{"compound": "O3Y2", "space_group": "R-3c", "method": "r2SCAN meta-GGA", "electronic part of the relative permittivity at the r²SCAN level": 3.86, "measured": "O3Y2 (Ia-3): electronic permittivity = 3.64"}
{"compound": "Ag2As4Fe3Hf", "space_group": "P2_1/m", "method": "r2SCAN+rVV10", "net spin moment [μB/atom]": 0.3}
{"compound": "CrSi3W4", "space_group": "I4/mcm", "method": "r2SCAN meta-GGA", "theoretical bandgap energy [eV]": 0.0}
{"compound": "Ru2VO4F2", "space_group": "Pmn21", "method": "r2SCAN+U", "maximum local magnetic moment [μ_B]": 1.39, "saturation magnetization [T]": 0.26, "absolute value of the spin polarization at EF [%]": 31, "energetic preference for ferromagnetism over the lowest-lying alternative ordering [meV per magnetic atom]": 14}
{"compound": "MnNaP", "space_group": "R-3m", "system": "(0001) surface plane", "method": "r2SCAN meta-GGA", "surface energy σ [J m-2]": 0.2}
{"compound": "KMn3O6", "space_group": "Cmcm", "method": "r2SCAN+U+rVV10", "mean atomic volume [Å³ per atom]": 14}
{"compound": "BaSr5TiRu3SbO18", "space_group": "R3", "method": "HSE06 hybrid DFT", "theoretical min. direct gap [eV]": 1.53}
{"compound": "CrGe4", "space_group": "Cmmm", "method": "r2SCAN meta-GGA", "mean atomic volume [Å³ per atom]": 17}
{"compound": "CCl7Tc", "space_group": "P-1", "method": "r2SCAN+rVV10", "mass density [g/cm³]": 2.80, "energy above the lowest-energy combination of other phases [meV/atom]": 5, "E_coh per atom [eV atom⁻¹]": 3.32}
{"compound": "NpPd2Sb", "space_group": "P6_3/mcm", "method": "r2SCAN+rVV10", "mean atomic volume [Å³ per atom]": 20}
{"compound": "BiKTeTi2", "space_group": "I4mm", "method": "r2SCAN meta-GGA", "mass density [g/cm³]": 5.21, "energy above the lowest-energy combination of other phases [meV/atom]": 107, "E_coh per atom [eV atom⁻¹]": 3.52, "D(EF) [per eV per atom]": 0.29}
{"compound": "AlCr2F15Mg2", "space_group": "P1", "method": "r2SCAN+U", "remark": "the crystal is unstable", "decomposition energy per F2 released [eV per molecule]": 1.62}
{"compound": "BiCrGeO5", "space_group": "C2/c", "method": "r2SCAN+U+rVV10", "net spin moment [μB/atom]": 0.0}
{"compound": "Ba3LaCuAs4", "space_group": "P21/c", "method": "r2SCAN meta-GGA", "net spin moment [μB/atom]": 0.0}
{"compound": "Sc2BiTe", "space_group": "P63/mmc", "method": "r2SCAN meta-GGA", "net spin moment [μB/atom]": 0.0}
{"compound": "Au2O6Ru", "space_group": "P-4n2", "method": "r2SCAN+U", "mass density [g/cm³]": 8.52, "energy above the lowest-energy combination of other phases [meV/atom]": 133}